Computed values

- Sc3Ru2Ga (P4/mmm): HSE12s V/N 17.1 Å³ per atom
- MgZn3Se2Te2 (Pm): DFT (PBEsol) V/N 26.1 Å³ per atom